When Bi3Th (Pm-3m, cubic) is calculated with PBEsol, the E_form is -0.40 eV atom⁻¹.

When Co2WMoTa4 (P4/mmm, tetragonal) (1:1 superlattice) is calculated with LDA (remark: doubtful: it includes the strain energy of another functional's geometry), the E_form is -0.07 eV atom⁻¹.

We ran PBEsol on ZnGaSb (F-43m, cubic) and found that its E_form is 0.18 eV atom⁻¹.

When SnZrSe2S2 (Cmmm, orthorhombic) (1:1 superlattice) is calculated with PET-OMat-S (machine-learned potential), the E_form is -0.76 eV atom⁻¹.

We ran PBE+D3(BJ) on WSTe (R3m) and found that its E_form is -0.45 eV atom⁻¹.

When BiLa2K2Sb (Imm2, orthorhombic) (1:1 superlattice) is calculated with PBE (remark: doubtful: it includes the strain energy of another functional's geometry), the E_form is -0.45 eV atom⁻¹.

When CoRu2Mo (P-6m2, hexagonal) is calculated with MACE-MPA-0 (machine-learned potential), the E_form is 0.11 eV atom⁻¹.

We ran PBE+D3(BJ) on a 2D form of WSeTe and found that its E_form is -0.16 eV atom⁻¹.

We ran PBE on NaCsS (P4/nmm, tetragonal) and found that its E_form is -1.08 eV atom⁻¹.

When SiGeTeS3 (P2, monoclinic) (2:2 superlattice) is calculated with optB88-vdW (remark: doubtful: it includes the strain energy of another functional's geometry), the E_form is -0.48 eV atom⁻¹.

We ran MACE-MPA-0 (machine-learned potential) on ScGaO3 (P63/mmc) and found that its E_form is -2.84 eV atom⁻¹.

When Fe2CoAu (Pmmm) is calculated with PBEsol (remark: doubtful: it includes the strain energy of another functional's geometry), the E_form is 0.12 eV atom⁻¹.

We ran PBEsol+D3 on SiC3 (P-4m2) and found that its E_form is 0.42 eV atom⁻¹.

We ran PBE on chalcopyrite cadmium germanium arsenide and found that its E_form is -0.10 eV atom⁻¹. When CdGeAs2 (I-42d) is measured, the formation enthalpy is -64.8 kJ/mol.

When ZnMgS2 (P3m1, trigonal) is calculated with PBEsol, the E_form is -1.11 eV atom⁻¹.

We ran PW91 on LaBaSi4 (P6/mmm, hexagonal) (remark: doubtful: it includes the strain energy of another functional's geometry) and found that its E_form is -0.49 eV atom⁻¹.

When CuAlO2 (copper aluminum oxide) (P3m1, trigonal) is calculated with PBE, the E_form is -1.60 eV atom⁻¹.

When NaBaLi4Si2 (Pmm2, orthorhombic) (1:1 superlattice) is calculated with r2SCAN (remark: doubtful: it includes the strain energy of another functional's geometry), the E_form is -0.20 eV atom⁻¹.

When NiB (nickel monoboride) (Cmcm, orthorhombic) is calculated with rSCAN (remark: doubtful: it includes the strain energy of another functional's geometry), the E_form is -0.24 eV atom⁻¹. Measurements on it find a formation enthalpy of -46.4 kJ/mol (orthorhombic, 298 K).

When ZnCdHg2S4 (Pm) (2 + 2 superlattice) is calculated with PBEsol, the E_form is -0.42 eV atom⁻¹.

When Zn4S2TeSe (P-4m2, tetragonal) (2:2 superlattice) is calculated with PBE (remark: doubtful: it includes the strain energy of another functional's geometry), the E_form is -0.69 eV atom⁻¹.

When PbAlAu2O4 (P-3m1, trigonal) (1:1 superlattice) is calculated with SevenNet-0 (machine-learned potential), the E_form is -1.11 eV atom⁻¹.

We ran r2SCAN on GaInS2 (Pmn21, orthorhombic) (remark: doubtful: it includes the strain energy of another functional's geometry) and found that its E_form is -0.68 eV atom⁻¹.

When NbTaY2O8 (P-4m2, tetragonal) (2:2 superlattice) is calculated with PBE, the E_form is -3.17 eV atom⁻¹.

We ran WC on Mg2PI (R3m, rhombohedral) (remark: doubtful: it includes the strain energy of another functional's geometry) and found that its E_form is -0.67 eV atom⁻¹.

When Ga2Al2Ba (I4/mmm, tetragonal) (1:1 superlattice) is calculated with PET-OMAD-S (machine-learned potential), the E_form is -0.34 eV atom⁻¹.

We ran rSCAN on In2AlN3 (P3m1) (remark: doubtful: it includes the strain energy of another functional's geometry) and found that its E_form is -0.49 eV atom⁻¹.

When Zr2TiHfN4 (P2/m, monoclinic) (2:2 superlattice) is calculated with PBE, the E_form is -1.68 eV atom⁻¹.

We ran PBEsol on hexagonal sodium phosphide (P63/mmc, hexagonal) and found that its E_form is -0.33 eV atom⁻¹. When it is measured, the formation enthalpy is -32 kcal/mol (Na3As type).

When AlWTiC (P63mc, hexagonal) is calculated with PBEsol, the E_form is -0.52 eV atom⁻¹.

We ran r2SCAN on AgK2As (Cmcm, orthorhombic) and found that its E_form is -0.50 eV atom⁻¹.

When BAlSbAs (Pm, monoclinic) (3:3 superlattice) is calculated with PBEsol, the E_form is 0.21 eV atom⁻¹.